First-principles data

At the PET-OMat-S (machine-learned potential) level, Mo3CrN4(10-10) surface (P-3m1) (film 4.9 angstroms in thickness) shows a γ_surf of 1.38 J/m². According to DFT-PBEsol, In3P2As(11-20) surface (P3m1) (film 10.5 angstroms in thickness) has a γ_surf of 0.63 J/m². According to DFT-PBEsol, Zn2HfSnO6(010) surface (P2_1/c) (film 5.4 angstroms in thickness) has a γ_surf of 1.17 J/m². At the DFT-PBEsol level, Nb2CN(10-10) surface (P-3m1) (film 10.4 angstroms in thickness) shows a γ_surf of 2.66 J/m². According to DFT-PBE, gadolinium chloride(0001) surface (P6_3/m) (film 8.1 angstroms in thickness) has a γ_surf of 0.26 J/m². According to DFT-PBEsol, CoCrSi2(001) surface (P2_1) (film 9.0 angstroms in thickness) has a γ_surf of 2.51 J/m². According to MS2, the (11-20) surface of NaSbTe2 (R-3m) (10.9 Å film) (remark: doubtful: it includes the strain energy of another functional's geometry) has a γ_surf of 0.39 J/m². At the DFT-PBE level, CaZn2As2(11-20) surface (P-3m1) (film 8.4 angstroms in thickness) shows a γ_surf of 0.60 J/m². According to DFT-PBE, zinc-blende aluminum phosphide(110) surface (film 7.7 angstroms in thickness) has a γ_surf of 0.89 J/m². At the DFT-PBEsol level, ferroelectric lithium tantalate(11-20) surface (R3c) (film 10.3 angstroms in thickness) shows a γ_surf of 1.34 J/m². According to DFT-PBEsol, zinc-blende indium nitride(110) surface (film 7.1 angstroms in thickness) has a γ_surf of 1.45 J/m². At the rVV10 level, ordered RuGe0.5Si0.5(110) surface (P4/mmm) (film 6.3 angstroms in thickness) (remark: doubtful: it includes the strain energy of another functional's geometry) shows a γ_surf of 1.51 J/m². At the PET-OMat-S (machine-learned potential) level, Mn2InB2(100) surface (Cmmm) (film 8.6 angstroms in thickness) shows a γ_surf of 2.02 J/m². At the PET-OMat-S (machine-learned potential) level, cubic palladium diselenide(100) surface (film 6.2 angstroms in thickness) shows a γ_surf of 0.19 J/m². According to DFT (r2SCAN), NbVO5(100) surface (Pmn2_1) (film 7.4 angstroms in thickness) (remark: doubtful: it includes the strain energy of another functional's geometry) has a γ_surf of 0.50 J/m². According to DFT-PBE, beta-silicon nitride(0001) surface (film 7.3 angstroms in thickness) (remark: doubtful: it includes the strain energy of another functional's geometry) has a γ_surf of 2.74 J/m². When Si3N4 (phase not stated) is measured, the mean surface energy is 1.8 J/m² (clean powder). At the DFT-PBEsol level, HfTi2N3(110) surface (I4/mmm) (film 4.3 angstroms in thickness) shows a γ_surf of 1.60 J/m². According to revPBE, cesium oxide(11-20) surface (R-3m) (film 10.7 angstroms in thickness) (remark: doubtful: it includes the strain energy of another functional's geometry) has a γ_surf of 0.10 J/m². At the DFT-PBEsol level, TiNbSi2(100) surface (Immm) (film 5.4 angstroms in thickness) (remark: doubtful: it includes the strain energy of another functional's geometry) shows a γ_surf of 2.27 J/m². According to PET-OMAD-S (machine-learned potential), Hf2ZrC3(10-10) surface (P-3m1) (film 8.5 angstroms in thickness) has a γ_surf of 3.88 J/m². At the DFT-PBE level, HfPdBi(110) surface (I4mm) (film 11.9 angstroms in thickness) shows a γ_surf of 0.98 J/m². According to PET-MAD-S 1.6 (machine-learned potential), ordered PbS0.75Se0.25(11-20) surface (R-3m) (film 10.5 angstroms in thickness) has a γ_surf of 0.51 J/m². According to PW91, the (001) surface of In (Fm-3m) (16.8 Å film) (remark: doubtful: it includes the strain energy of another functional's geometry) has a γ_surf of 0.30 J/m². Measurements on In (phase not stated) find a mean surface energy of 0.674 J/m² (high temperature, printed temperature unit doubtful). According to DFT (LDA), the (11-20) surface of Ti2Pt2GeSi (R3m) (4.2 Å film) (remark: doubtful: it includes the strain energy of another functional's geometry) has a γ_surf of 2.31 J/m².